Computed values

We ran DFT (PBEsol) on SmIr3B (space group Pm-3m) (+0.75% biaxial strain in the (001) plane) and found that its magnetic moment is 1.01 μ_B/atom.